Calculated properties

Calculations on an O atom (in CH2O2; bonded to C, and to Si of the surface) of reacted HCOOH (inserted into a surface Si-Si bond) on dimerized Si(100) (2×1) with a monolayer of Cl, one on each dimer atom (surface coverage 0.85 nm⁻²) with PBEsol ΔSCF on r2SCAN+rVV10 geometries (remark: not checked against measurements; other products may be lower) yield an E$_B$(O 1s) − E$_B$(O 1s, O bonded to C in HCOOH gas) of -1.61 eV.
Calculations on interstitial H in h-BN (space group P63/mmc) (at the measured lattice, charge 0, spin 1/2, about C3v symmetry, nucleus: B with 3 N at 1.44 to 1.45 Å, 2.94 Å from the atom with the most spin, mean of 6 alike) with r2SCAN on HSE06 geometries (remark: this charge is never the stable one) yield a boron-11 quadrupole coupling constant (QCC) of 3.70 MHz and a spin density integrated over the atom's Voronoi cell of 0.005 electrons.
Calculations on the N self-interstitial (N$_\text{i}$) in gallium mononitride (GaN) (global-minimum configuration found for each charge state) with HSE06 hybrid DFT (remark: not checked against measurements) yield an E$_f$(strained) − E$_f$(unstrained) for q = -1 at E$_F$ = E$_{VBM}$, hydrostatic ΔV/V$_0$ = -1.5% of 236 meV, an E$_f$(strained) − E$_f$(unstrained) for q = -1 at E$_F$ = E$_{VBM}$, hydrostatic ΔV/V$_0$ = +1.5% of -230 meV, a formation energy at -2% (001) biaxial strain relative to the unstrained crystal, charge state -1, Fermi level at the valence band maximum of 515 meV, a formation energy at +2% (001) biaxial strain relative to the unstrained crystal, charge state -1, Fermi level at the valence band maximum of -681 meV, a strain-induced shift in formation energy for the lowest-energy defect orientation, uniaxial stress along [100], -1% strain, q = -1, E$_F$ = E$_{VBM}$ of -25 meV and a strain-induced shift in formation energy for the lowest-energy defect orientation, uniaxial stress along [100], +1% strain, q = -1, E$_F$ = E$_{VBM}$ of -168 meV.
With PBEsol + Landauer transport, we obtain for Ti at the symmetric tilt GB in hcp Ru with boundary plane (10$\bar{1}$2) and tilt axis [1$\bar{2}$10] (replacing Ru, 1.46 solute atoms per nm²) (remark: the same calculation in r2SCAN missed its lab check on pure metals' clean boundaries; may not be converged) a segregation-induced change in GB specific resistance of 0.018 fΩ m², a specific resistance of 0.562 fΩ m², a R̄ of 49.4 % and an areal Landauer conductance of 0.8777 ×10¹⁵ S/m².
With RPBE//rev-vdW-DF2, we obtain for the splitting of Al(C$_2$H$_5$)$_2$(CH$_3$)* into Al(C$_2$H$_5$)(CH$_3$)* and C$_2$H$_5$* on the Al$_3$Ta(110) surface with aluminum as the outermost layer a forward activation barrier from the adsorbed reactant of 0.15 eV and a transition-state energy relative to the gas-phase reactant of 0.01 eV.
Calculations on gaseous SeOCl⁺ (singlet, cation of: chlorooxoselenium) with ωB97X-D3(BJ) yield a Se–O distance of 1.566 Å, a Se–Cl distance of 2.059 Å and a Cl–Se–O interatomic angle of 108 degrees.
Calculations on Y6Pt13Al4 (space group Im-3m) (r2SCAN structure) with r2SCAN+SOC + Boltzmann transport with a constant mean free path (remark: the same calculation in r2SCAN missed its lab check) yield a low-field Hall coefficient R$_0$ at T = 295 K of 2.58 ×10⁻¹⁰ m³/C.
With PBE0-D3(BJ)//ωB97X-D3(BJ), we obtain for the gas-phase dissociation WOCl4(AsH3) → WCl4(AsH3) + O (remark: not checked against measurements) a bond dissociation energy (BDE) at 0 K of 5.63 eV.
With HISS, we obtain for H interstitial in 3:1:2 (In:Ga:Zn) amorphous In-Ga-Zn oxide (site-averaged) (remark: a learned potential made the glass; not checked against measurements) a lowest single-step proton hopping barrier between O atoms, charge state +1 of 0.73 eV.
With transition-state theory on HSE06-D3(BJ)//r2SCAN+rVV10, we obtain for the reaction O-H* + MoCl5 → O-MoCl4* + HCl on hydroxylated monoclinic ZrO$_2$ ($\bar{1}$11) surface with a bridging OH density of 4.5 nm⁻² (supercell area 1.33 nm², p$_{gas}$ = 10 Pa) (remark: r2SCAN+rVV10 missed its lab check on sticking probabilities; a lower path may exist; includes a rearrangement of the surface; with estimated vibrations) an Arrhenius E$_a$ of the reaction from the adsorbed state at 250 °C of 1.33 eV and a log10(k/s⁻¹) from the adsorbed state at 250 °C of 0.1.
Calculations on Si on the Ni site at the (111) twin boundary in MnP-type NiSi (solute coverage 0.88 atoms/nm²) with RPBE (remark: not checked against measurements) yield an energy of segregation from the same kind of site in bulk NiSi to the most stable site (negative if bound) of -1.17 eV.
Calculations on gaseous SiMe2(iBu) (name: isobutyldimethylsilicon) with CCSD(T)//ωB97X-D3(BJ) yield an electron affinity (adiabatic) of 1.02 eV.
With transition-state theory on HSE06-D3(BJ)//r2SCAN+rVV10, we obtain for the reaction [CH3O3S]* + HfCp(NMe2)3 → NMe2* + [CH3O3S]Hf(C5H5)(NMe2)2* (HfCp(NMe2)3 = (cyclopentadienyl)tris(dimethylamido)hafnium) at a full inhibitor layer of methanesulfonic acid (bound by MeSO3H + OH* → CH3SO3* + H2O; 4.2 per nm²), less one molecule per cell, on amorphous HfO$_2$ with 6.7 OH/nm² (supercell area 1.19 nm², p$_{gas}$ = 10 Pa) (remark: not checked against measurements; from a constrained structure, not a true saddle; one patch of a glass that a learned potential made; the product can fall back, so it assumes a further step that takes 1 s; the reference layer relaxed to a lower form; with estimated vibrations) a log10 of the site-normalized net reaction rate in s⁻¹ at 150 °C, with competing channels neglected of -17.1, a log10 of the site-normalized net reaction rate in s⁻¹ at 250 °C, with competing channels neglected of -15.4 and a log10 of the site-normalized net reaction rate in s⁻¹ at 350 °C, with competing channels neglected of -15.9.
With PBEsol ΔSCF on r2SCAN+rVV10 geometries, we obtain for a surface Mo atom (bonded to 10 Mo, and to Si and Cl of the adsorbate; 0.1 Å above the adsorbate-free surface's top heavy atom; one of 3 alike) beside reacted SiHCl3 (split into SiH (on Mo) and 3 × Cl (on Mo)) on bare Mo(110) (coverage 0.89 per nm²) (remark: its lab check passed, but had no case like this; other products may be lower) an E$_B$(Mo 3d5/2) (E$_F$ = 0, calibrated to one experimental line) of 227.77 eV and a Mo 3d5/2 relative binding energy (substrate line set to zero) of -0.13 eV.
Calculations on an O atom (bonded to 1 In and 2 Ga; to 1 In, 1 Ga and 1 Zn without the defect; 2.82 Å from the defect) at interstitial H (charge -1; as H on metal; nearest metals Zn at 1.7 Å, In at 2.1 Å, Zn at 2.9 Å, Ga at 3.0 Å and In at 3.2 Å) in InGaZnO$_4$ (amorphous) with LAK on r2SCAN geometries (remark: such values missed their lab check; a learned potential made the glass; usually not the lowest form at this charge; includes a lasting rearrangement of the glass) yield a NQCC C_Q for ¹⁷O of 4.06 MHz.
With HSE06 (partly with r2SCAN force constants) + T-matrix and Boltzmann transport, we obtain for interstitial Mg (Mg$_\text{i}$) in zincblende boron monophosphide (space group F$\bar{4}$3m, cubic) (net charge +2 per defect, number density 1 x 10^20/cm^3, scattering by free charge carriers excluded) (remark: the same calculation in r2SCAN missed its lab check on dopants that give free carriers; from a small supercell, whose images affect the defect strongly) a phonon thermal conductivity at room temperature with mean free paths limited to 20 nm by boundary scattering of 26.0 W/m·K, a phonon thermal conductivity at room temperature with mean free paths limited to 100 nm by boundary scattering of 60.3 W/m·K and a phonon thermal conductivity at room temperature with mean free paths limited to 1000 nm by boundary scattering of 133 W/m·K.